Compound	Symmetry	Case	Functional	Remark	Result	measured
TiV2N3	I4/mmm, No. 139	-	PET-MAD-S 1.6 (machine-learned potential)	without LO-TO splitting	maximum zone-center phonon frequency (no LO-TO splitting) 582 cm^-1	-
Pb2ZrTiO6	Pmm2	-	SevenNet-l3i5+D3(BJ) (machine-learned potential)	-	E_form -2.42 eV/atom	-
SnSi5C6	P3m1, No. 156	+2.25% biaxial strain in the (0001) plane	HSE03	-	theoretical lowest direct band-gap energy E_dir 3.217 eV	-
Cd2HgZn3S6	P3m1, No. 156	on the lattice of Cd2HgZn3Se6	DFT (PBEsol)	-	average nearest-neighbour interatomic distance 2.502 angstrom; average distance from the S site to its 4 nearest neighbors 2.547 angstrom	-
RbBSe3	P21/c, No. 14	+1.6% biaxial strain in the (100) plane	r2SCAN+D3(BJ)	-	theoretical lowest direct band-gap energy E_dir 2.010 eV	-
Ru3Pt	Pm-3m, No. 221	-	rev-vdW-DF2	-	N(E) within ~0.2 eV of E_F 1.026 states/eV per atom; average band velocity magnitude at E_F 5.722 10⁵ m/s; G_VRH 196.0 GPa; VRH Young's modulus 487.4 GPa; elastic tensor component C11 512.9 GPa; elastic tensor component C12 218.1 GPa	-
HfZrS3O	Amm2, No. 38	-	r2SCAN meta-GGA	-	N(E) within ~0.4 eV of E_F 0.045 states/eV per atom	-
MgZnF4	Cmmm, No. 65	-0.8% uniaxial strain along [010]	DFT-LDA	-	volume 10.6 Å³/atom	-
MgZnO2	Pmn21	-	rigid-ion Morse (force field)	without LO-TO splitting	maximum zone-center phonon frequency (no LO-TO splitting) 690 cm^-1	-
TiO2	P42/nmc, No. 137	-	DFT-LDA	-	theoretical E_g 2.32 eV	TiO2 (phase not stated): band gap = 3.1 eV (approximate)
Ta3NbO10	Pm, No. 6	-3.6% biaxial strain in the (001) plane, other dimensions held	DFT (PBEsol)	-	average nearest-neighbour interatomic distance 1.891 angstrom; minimum first-shell distance around O 1.812 angstrom; maximum first-shell bond length around oxygen 2.188 angstrom	-
RuCoCu4Al6	P2/m, No. 10	at 6 GPa	revPBE	-	theoretical E_g 0.00 eV	-
GaSe	-	sheet	r2SCAN meta-GGA	-	ionization potential (IP) 6.07 eV	-
YSc6InN8	Cmmm, No. 65	+4.5% biaxial strain in the (001) plane	DFT (PBE)	-	maximum first-shell bond length around scandium 2.409 angstrom; lattice strain Δd/d_0 of the (001) planes -1.910 %	-
Sn2Ge2Se3Te	Pm, No. 6	+1.5% biaxial strain in the (001) plane, other dimensions held	rev-vdW-DF2	-	strain-induced change in total energy 2.539 meV per atom; average in-plane stress (tensile positive) 1.098 GPa	-
Rh4SnAs	R-3m, No. 166	-	PET-OMat-S (machine-learned potential)	-	lowest ω_opt(Γ) (< 0 if imaginary) 80.66 cm^-1	-